| compound | symmetry | system | method | remark | defect formation energy [eV] |
|---|---|---|---|---|---|
| quadruple perovskite SrFe4Cu3O12 | Im-3 | neutral Fe vacancy, 40-atom cell, from the pure elements | BEEF-vdW | doubtful: it includes the strain energy of another functional's geometry | 4.62 |
| ScFe8Al3 | #156 | neutral iron vacancy (site 1 of 4), 36-atom supercell, elemental reference states | r2SCAN | - | 1.43 |
| Cd2SeTe | #25 | neutral cadmium vacancy (site 3 of 6), 24-atom supercell, elemental reference states | PBEsol | doubtful: the cell, or its vacuum, may be too small for this result | 2.35 |
| AuCuSi2 | #10 | neutral antisite gold on the silicon sublattice, 32-atom supercell, elemental reference states | HSE06 | doubtful: it includes the strain energy of another functional's geometry | 1.03 |
| Nb2RuPd5 | #55 | neutral interstitial oxygen, 32-atom supercell, elemental reference states | PBEsol | - | -0.58 |
| SnSi4Ge5 | #160 | neutral germanium vacancy (site 2 of 5), 30-atom supercell, elemental reference states | optB88-vdW | doubtful: it includes the strain energy of another functional's geometry | 2.00 |
| Al3B2N5 | R3m | neutral N vacancy (site 5 of 5), 40-atom cell, from the pure elements | PBEsol | - | 5.04 |
| ZrSn2O6 | #162 | neutral interstitial tin, 27-atom supercell, elemental reference states | r²SCAN+D3(BJ) | - | 6.18 |
| LiLuS2 | #166 | neutral sulfur vacancy, 28-atom supercell, elemental reference states | HSE06 | doubtful: it includes the strain energy of another functional's geometry | 4.85 |
| Cd2P2O7 | #2 | neutral phosphorus vacancy (site 1 of 2), 44-atom supercell, elemental reference states | MACE-MPA-0+D3(BJ) (machine-learned potential) | - | 10.90 |
| Ga4Al3As6Sb | Cm | neutral As-on-Al antisite (site 1 of 3), 56-atom cell, from the pure elements | PET-OMat-S (machine-learned potential) | - | 1.81 |
| Pb8Se3Te5 | #115 | neutral tellurium vacancy (site 4 of 4), 32-atom supercell, elemental reference states | HSE06 | doubtful: it includes the strain energy of another functional's geometry | 2.25 |
| ScPt2Ga7 | #139 | neutral antisite scandium on the gallium sublattice (10-fold site), 30-atom supercell, elemental reference states | r2SCAN | - | -1.28 |
| NaAg2SbBr6 | #146 | neutral interstitial silver, 30-atom supercell, elemental reference states | r²SCAN+D3(BJ) | - | 1.71 |
| Ni6AlTe2 | #8 | neutral antisite nickel on the tellurium sublattice (5-fold site), 36-atom supercell, elemental reference states | r²SCAN+rVV10 | doubtful: it includes the strain energy of another functional's geometry | 3.05 |
| Ca2CdAs2 | #36 | neutral calcium vacancy (5-fold site), 30-atom supercell, elemental reference states | PBEsol | doubtful | 4.13 |
| RhNi | #141 | neutral interstitial hydrogen, supercell size: 36 atoms, chemical potential limit: Rh-rich | BEEF-vdW | doubtful: it includes the strain energy of another functional's geometry | 0.55 |
| YPdAs2 | #12 | neutral arsenic vacancy (4-fold site), 32-atom supercell, elemental reference states | TM | doubtful: it includes the strain energy of another functional's geometry | 1.97 |
| BaLaAgS3 | C2/m | neutral Ag vacancy, 36-atom cell, from the pure elements | SevenNet-l3i5 (machine-learned potential) | - | 0.14 |
| Ti2NbSn | #123 | neutral antisite titanium on the tin sublattice, 32-atom supercell, elemental reference states | optB88-vdW | doubtful: it includes the strain energy of another functional's geometry | 1.61 |
| Ca3Pd2In3Ge | P31m | neutral Ca interstitial, 27-atom cell, from the pure elements | r²SCAN+rVV10 | doubtful: it includes the strain energy of another functional's geometry | 2.73 |
| W4Ir5Zn | #123 | neutral iridium vacancy (site 2 of 3), 40-atom supercell, elemental reference states | MACE-MPA-0 (machine-learned potential) | - | 3.60 |
| InAl2BN4 | #111 | neutral interstitial lithium, 64-atom supercell, elemental reference states | r²SCAN+D4 | - | 1.24 |
| Ba3CaSn2O9 | #164 | neutral barium vacancy (site 2 of 2), 30-atom supercell, elemental reference states | HSE06 | doubtful: it includes the strain energy of another functional's geometry | 10.82 |